Computed values

With HSE06 on r2SCAN geometries, we obtain for a Ga atom (neighbours O at 1.83, 1.84, 1.85 and 1.90 Å; nearest metal Zn at 2.73 Å; 3.41 Å from the defect) at interstitial H (charge +1; as a hydroxyl; nearest metals Zn at 2.5 Å, Zn at 2.5 Å, Zn at 2.6 Å, Zn at 2.8 Å and Zn at 2.9 Å) in amorphous Ga-Zn oxide (Ga:Zn = 1:5) (remark: such values missed their lab check; a learned potential made the glass; includes a lasting rearrangement of the glass) a ⁷¹Ga C_Q of 18.6 MHz and an EFG tensor asymmetry of 0.44.

Calculations on an N atom (in a molecule with no bond to the surface; bonded to 2 C and Hf; one of 3 alike) of intact adsorbed HfCp(NMe2)3 on Si(100)-(2×1) with one OH and one H coadsorbed on each dimer in a non-alternating arrangement along the row (coverage 0.85 per nm²) with PBEsol ΔSCF on r2SCAN+rVV10 geometries (remark: its lab check passed, but had no case like this; the surface is metastable, as it has a lower form) yield a binding energy E$_{b}$ of the nitrogen 1s level with respect to the vacuum level of the surface without adsorbates (calibrated to one measured line) of 403.11 eV.

Calculations on a Si atom (in a molecule with no bond to the surface; bonded to 2 H and 2 N) of intact adsorbed SiH2(NEt2)2 on hydroxylated α-Al2O3(0001), with 15.3 bridging OH per nm² (coverage 0.73 per nm²) with HSE06 ΔSCF on r2SCAN+rVV10 geometries (remark: not checked against measurements) yield a Si 2p3/2 XPS binding-energy shift referenced to Si bonded to 2 H and 2 N in gaseous H2Si[N(C2H5)2]2 of -0.77 eV.

With rev-vdW-DF2, we obtain for a bilayer of WSiGeN4 (N-Si-N-W-N-Ge-N from the bottom) on MoSi2N4 in AbBcBbA CbBaBbC stacking (sites lettered from the bottom, anions in capitals, strained to a common lattice) (remark: not checked against measurements) an energy relative to AbBcBbA BaAcAaB stacking of 43.00 meV per unit cell, a perpendicular distance between facing atomic planes of neighbouring layers of 3.130 Å, a dipole potential step (upper vacuum relative to lower vacuum) of -548.6 mV, an in-plane rigid-layer mode frequency of 8.0 cm^-1 and a LB mode frequency (rigid-layer approximation) of 27.1 cm^-1.

With HSE06 (relaxed in HSE06), we obtain for an O vacancy holding one H in amorphous In-Sc oxide (In:Sc = 5:1) (mean over sites) (remark: a learned potential made the glass; not checked against measurements; the RPA puts such levels lower in energy; some of its traps are shallow in r2SCAN, and may ionise in a larger cell; leaves out sites that trap nothing; at some sites another trap is over 1 eV lower) a (-1/+1) level's depth below the conduction band minimum of -0.79 eV and a CTL (+1/-1) depth from the CBM, including any downhill hop at each charge of -0.92 eV.

With r2SCAN+rVV10, we obtain for the band of the rock of CH3 bonded to Si (mixed with the antisymmetric Si-C stretch of CH3 bonded to Si; the 4th highest in wavenumber of 4 such; one mode per cell) at the reacting site after the step O-H* + SiMe3Cl → O-SiMe2Cl* + CH4 on α-cristobalite SiO$_{2}$(101) with a single-silanol density of 4.9 nm⁻² (1.6 nm² cell) (remark: not checked against measurements; the product may have lower forms) an infrared intensity I$_{⊥}$ (per cell, field perpendicular to the surface plane) of 0.4 km/mol.

With PBE0-D3(BJ)/SMD//B3LYP-D4, we obtain for the oxidation of the Si-Si bond in the silicon cluster model SiH$_{2}$(SiH$_{3}$)-SiH$_{3}$ by H$_{2}$O$_{2}$ in aqueous solution (4 further explicit waters, etchant at 1 mol/L, an alternative to the lowest path found, multistep oxidation) (remark: this method missed its lab check; a structure keeps a stray imaginary mode) a Gibbs free energy barrier at 25 °C (largest rise from the reactants or any preceding minimum) of 113.1 kJ mol⁻¹.

Calculations on an O atom (bonded to 3 Hf at 2.01 to 2.12 Å; 2.4 Å from the defect's centre; 3.2 Å into the monoclinic HfO2(001) from the electrode's outer plane) at interstitial H (0.9 Å outside the electrode's outer plane) in a stack of monoclinic HfO$_{2}$(001) sandwiched between TiN(111) electrodes with r2SCAN ΔSCF (remark: atoms' shifts narrowly missed their lab check; one small model of the interface; the shift's zero is unsure by a few tenths of an eV) yield an O 1s core-level shift relative to the mean binding energy 3 to 5.5 Å from the metal in defect-free monoclinic HfO$_{2}$(001) of -0.20 eV.

With r2SCAN on HSE06 geometries, we obtain for the Y$_{\mathrm{Zr}}$–C$_{\mathrm{O}}$ complex in HfZrO$_{4}$ (space group #7) (polar orthorhombic phase, Hf and Zr in alternate (001) planes, charge +2, spin 1/2, on the O site with 2 Hf and 2 Zr at a mean 2.19 Å, about C1 symmetry, nucleus: O with 1 Zr at 2.09 Å, 2 Hf at 2.11 to 2.29 Å and 1 Y at 2.35 Å, 2.77 Å from the atom with the most spin) (remark: in a test radical the isotropic part was over 25% off the all-electron value) an isotropic part of the ¹⁷O hyperfine tensor of -16.1 MHz and an axial component of the ¹⁷O hyperfine tensor, (A∥ − A$_{iso}$)/2 of -5.25 MHz.

With DFT-r2SCAN, we obtain for Cu$_{\mathrm{Si}}$ in sinoite (Si$_{2}$N$_{2}$O) (net spin 2 μB at charge -1 and 1 μB at charge -2) (remark: such energies were too low in their lab check) a classical (Franck-Condon) emission energy for radiative electron capture at charge -1 of 2.56 eV, an optical ionization energy (vertical) for electron detrapping from charge -2 of 3.85 eV, a vertical PL energy, valence band hole captured by the defect at q = -2 of 1.78 eV and a vertical photoionization energy for hole emission from charge state -1 of 3.07 eV.

With DFT-PBEsol, we obtain for rock salt ZnS with Mg on 41.7% of the cation sites (stress-free, one quasi-random Zn28Mg20S48 cell) (remark: not checked against measurements) an a of 5.091 Å.

With r2SCAN+rVV10, we obtain for the reaction Si-N + HCl → Si-Cl + H-N of one molecule with one Si-N bond in glassy Si$_{4}$O$_{5}$N$_{2}$ (at one 1.71 Å bond picked as typical, with the attacked Si bonded to 1 O and 3 N, and the leaving N to 3 Si at angles of 113° and 119° to the bond) (remark: this method missed its lab check on reaction energies; a learned potential made the glass; the attacked bond doesn't fully break) a reaction free energy (25 °C, 1 bar of each gas) of 1.74 eV, a reaction free energy (400 °C, 1 bar of each gas) of 2.34 eV and a reaction free energy (900 °C, 1 bar of each gas) of 3.12 eV.

With rev-vdW-DF2//r2SCAN+rVV10, we obtain for the etch step (*Ge)2(*GeH)Ge• + FNO(g) → (*Ge)2(*GeH)GeF + NO(g) (the dangling bond taking F from FNO) on H-terminated Ge(100)-(2×1) (one H per dimer atom) (1.28 nm² cell) (remark: r2SCAN+rVV10 missed its lab check on barriers; no saddle was found; semilocal DFT tends to lower or remove radicals' barriers; the barrier from the intact adsorbed state is unknown) an overall energy barrier (largest increase from any state to a subsequent one, including desorption) of 0.27 eV.

Calculations on the V$_{\mathrm{Si}}$–Al$_{\mathrm{Si}}$ complex in 4H-SiC (space group #186) (on the hexagonal site of Si and the quasi-cubic site of Si, net spin 3 μB at charge -2 and 2 μB at charge -3) with HISS (remark: the spin is unsure; the pair isn't bound at some charges; such values missed their lab check) yield a structural relaxation energy of the q = -2 state from the atomic positions of the q = -3 state of 0.40 eV, a dimensionless Huang–Rhys coupling constant S for the defect relaxing in charge state -2 from its charge -3 geometry of 5.9, a ħω_eff, charge state q = -2, along the -2/-3 configuration coordinate of 61 meV, a structural relaxation energy of the q = -3 state from the atomic positions of the q = -2 state of 0.43 eV, a dimensionless Huang–Rhys coupling constant S for the defect relaxing in charge state -3 from its charge -2 geometry of 5.8 and a ħω_eff, charge state q = -3, along the -2/-3 configuration coordinate of 66 meV.

Calculations on an O atom (bonded to 1 In and 2 Ga; 3.98 Å from the defect) at interstitial H (charge +1; as a hydroxyl; nearest metals Ga at 2.4 Å, In at 2.6 Å, Zn at 2.7 Å, Ga at 2.9 Å and Zn at 3.4 Å) in InGaZnO$_{4}$ in a low-density amorphous state at 5.24 g/cm³ with HSE06 on r2SCAN geometries (remark: such values missed their lab check; a learned potential made the glass) yield an oxygen-17 quadrupolar coupling C_Q of 4.26 MHz.

With CCSD(T)//ωB97X-D3(BJ), we obtain for dissociative electron ionisation of an isolated SbH$_{2}$(NiPr$_{2}$) molecule into SbH$_{2}$⁺, neutral NiPr$_{2}$ and 2 outgoing electrons (remark: not checked against measurements) a thermochemical threshold at 0 K of 10.59 eV.

Calculations on the reaction Zr* + 4 F* + 3 HNMe2(g) → Zr vacancy + ZrF(NMe2)3(g) + 3 HF(g) at a top Zr atom (originally bonded to 6 F) on ZrF$_{4}$ in the amorphous phase (1.39 nm² cell) with HSE06-D3(BJ)//r2SCAN+rVV10 (remark: r2SCAN+rVV10 missed its lab check on which materials etch; one site of one small amorphous model) yield a total reaction energy per atom removed of 6.09 eV.

Calculations on an O atom (bonded to 1 O at 1.45 Å and 2 Hf at 2.21 to 2.24 Å; 2.8 Å from the defect's centre; 3.0 Å into the amorphous HfO2 from the interface) at interstitial O (charge +2; 1.8 Å into the amorphous HfO2 from the interface) in a stack of amorphous SiO$_{2}$ with an amorphous HfO$_{2}$ overlayer with HSE06 ΔSCF (remark: atoms' shifts narrowly missed their lab check; one small model of the interface; includes a wider rearrangement of the stack; atoms move off their sites) yield a change in the same atom's O 1s binding energy on introducing the defect of 3.91 eV.

With PBEsol on rescaled r2SCAN geometries, we obtain for O$_{\mathrm{i}}$ in HfB$_{2}$ (space group #191) (most stable site, O next to 1 B, O taken from O2 gas) (remark: not checked against measurements) a solution energy E$_{sol}$ excluding zero-point energy of 1.85 eV and a solution energy E$_{sol}$ with r²SCAN ZPE of 1.94 eV.

With ωB97M-V/SMD//B3LYP-D4, we obtain for the aqueous oxidation of the Si-H bond of Si(SiH3)3-H (a cluster model of silicon) by H2O2 (6 further explicit waters, etchant at 1 mol/L, one-step oxidation) (remark: this method missed its lab check) a Gibbs free energy barrier at 25 °C (largest rise from the reactants or any preceding minimum) of 147.1 kJ mol⁻¹, a log10 of the per-bond transition state theory rate in s⁻¹ at 25 °C in 1 M etchant of -13.0 and a log k$_{2}$ (Eyring, per bond, k$_{2}$ in M⁻¹ s⁻¹, 25 °C, infinite dilution) of -13.0.

With r2SCAN with a full core hole, we obtain for the O atom (of those within 4 Å) whose 1s level changes most at an O vacancy (charge 0) in amorphous In-Ga-Zn oxide (In:Ga:Zn = 2:1:1) (remark: such values missed their lab check; a learned potential made the glass; some sites may ionize in a larger cell; some sites include a lasting rearrangement of the glass) a 33-site average of the O K-shell photoabsorption threshold E$_{th}$ (0.25 Mb crossing, 1 eV smearing, calibrated to the experimental ZnO peak position) of 531.43 eV, a min E$_{onset}$ of the O K edge (33 sites, σ$_{abs}$ = 0.25 Mb, broadening 1 eV, aligned to exp. ZnO peak) of 530.51 eV, a 33-site maximum of the O K-shell photoabsorption threshold E$_{th}$ (0.25 Mb crossing, 1 eV smearing, calibrated to the experimental ZnO peak position) of 532.23 eV, an O K-edge onset std. dev. (1σ, 33 sites) of 0.38 eV, a mean O K-edge onset energy of the 4 sites coordinated by 2 In and 1 Ga (at a cross section of 0.25 Mb, 1 eV broadening, aligned to the experimental ZnO peak) of 531.72 eV and an O K-edge XAS onset energy averaged over the 6 sites coordinated by 2 In, 1 Ga and 1 Zn (at a cross section of 0.25 Mb, broadened by 1 eV, aligned to the experimental ZnO peak) of 531.72 eV.

With RPBE on r2SCAN geometries, we obtain for vacancy-mediated Pt diffusion in ZrSi$_{2}$ (space group #63) (on Si's site, paired with a vacancy of Si, axes c < a < b, rich limits set by the pure elements or spontaneous vacancies, ignoring other compounds) (remark: the same calculation in r2SCAN missed its lab check; diffusion in real samples may be far faster) a diffusion activation energy at the equilibrium vacancy concentration under Zr-rich conditions of 1.87 eV and a diffusion activation energy at the equilibrium vacancy concentration under Si-rich conditions of 2.70 eV.

Calculations on an In atom (bonded to 5 O; 2.80 Å from the defect) at interstitial H (charge +1; as a hydroxyl; nearest metals In at 2.7 Å, In at 2.7 Å, In at 2.8 Å, Ga at 3.0 Å and Ga at 3.4 Å) in amorphous In-Ga mixed oxide with a molar In-to-Ga ratio of 1:1 with DFT-r2SCAN (remark: such values missed their lab check, which had only other elements; a learned potential made the glass) yield a nuclear quadrupole interaction constant C_Q(¹¹⁵In) of 296 MHz and an EFG tensor asymmetry of 0.39.

With RPBE on r2SCAN geometries, we obtain for vacancy-mediated Ga diffusion in NbC (space group #225) (on C's site, paired with a vacancy of C) (remark: not checked against measurements; the ideal crystal is unstable in this method; activation energies built on it missed their lab check) a migration energy for three-dimensional diffusion of 2.59 eV and a highest saddle-point energy for solute jumps, relative to the most stable solute–vacancy pair of 2.59 eV.